transition state of the gas-phase reaction Si(CH3)3(N(CH3)2) + SiH(OSiH3)3 → SiH(CH3)3 + Si(OSiH3)3(N(CH3)2), singlet path; second reactant: a molecular model of a hydride; surface modeled: silica; ωB97X-D3(BJ); magnitude of the imaginary wavenumber 170 1/cm; bond length d_Si–Si of the additional intermolecular bond between the reactants 2.85 Å; MBO(Si–Si) for the extra bond between the two reactants 0.13; net Hirshfeld charge on the first reactant moiety 0.16 e
amorphous InGaZnO4 (cooled at 270 K/ps), Ga atom (neighbours O at 1.83, 1.86, 1.86 and 1.88 Å; nearest metal Zn at 3.03 Å), defect-free, quenched sample 2; HSE06 ΔSCF on r2SCAN geometries (remark: not checked against measurements; a learned potential made the glass); core-electron binding energy shift ΔCEBE of Ga 2p from the Ga mean in the defect-free film 0.20 eV
pair of neutral Na and S atoms in vacuum, lowest electronic state found, spin-unrestricted; scalar-relativistic r2SCAN; spin-squared expectation value ⟨S²⟩ at 0.125 Å 3.75; spin-squared expectation value ⟨S²⟩ at 0.15 Å 3.75; spin-squared expectation value ⟨S²⟩ at 0.2 Å 0.75; spin-squared expectation value ⟨S²⟩ at 0.25 Å 3.76; spin-squared expectation value ⟨S²⟩ at 0.3 Å 3.76; spin-squared expectation value ⟨S²⟩ at 0.35 Å 3.75
TiN(100), bare before modification, with each of 1.4 N per nm² replaced by 3 Cl, 0.71 nm² cell; r2SCAN+rVV10; Q_Bader (mean) of added Cl bound to 1 Ti -0.63 e; r(Cl-Ti), average bond length for added Cl atoms bonded to 1 Ti 2.284 Å
single Ti atom on free-standing monolayer 1H-MoSe2 with one Se of the top layer substituted by O, where it lands from above, in a periodic sheet of 81 atoms; HSE06+rVV10 on r2SCAN+rVV10 geometries; HOMO energy relative to the vacuum level on the atom's side -4.57 eV; energy of the lowest unoccupied state referenced to the atom-side vacuum level -3.80 eV
the reaction CH2CCCCH2* → CH2CC* + CH2C* on Ru/Si-terminated CsCl-type RuSi(110); r2SCAN+rVV10//rev-vdW-DF2 (remark: the same calculation in rev-vdW-DF2 missed its lab check); activation barrier relative to the adsorbed reactant 0.91 eV; saddle-point energy with respect to the gaseous reactant -1.87 eV
the fourth transition state in the aqueous cleavage of the Si-N bond of Si(OSiH3)2(NH2)-NHSiH3 (a cluster model of silicon oxynitride) by HF2⁻, 3 further explicit waters, etchant at 1 mol/L, associative path; at this point: H transfer; ωB97M-V/SMD//B3LYP-D4; Wiberg bond order between the central Si and the leaving N 0.40; IAO atomic charge at the Si centre 1.83 e; IAO charge q(N) of the leaving atom -0.92 e
dried non-crystalline SiO2 with strained, surface-exposed Si and free OH at an areal density of 1.4 nm⁻², surface O atom (bonded to H and Si, and to Hf of the adsorbate; 0.3 Å below the adsorbate-free surface's top heavy atom) beside intact adsorbed HfBr4, coverage 0.69 per nm²; HSE06 ΔSCF on r2SCAN+rVV10 geometries (remark: its lab check passed, but had no case like this; one small patch, and a learned potential made the glass; the surface is metastable, as it has a lower form; at best metastable, as a reacted form is lower); binding energy Eb of the oxygen 1s level with respect to the vacuum level of the surface without adsorbates (calibrated to one measured line) 539.56 eV; O 1s binding energy shift relative to the substrate peak 1.40 eV